DFT results

NbZrSi2 [Immm] by PBEsol (remark: without LO-TO splitting) -> ω_max(Γ) 369 1/cm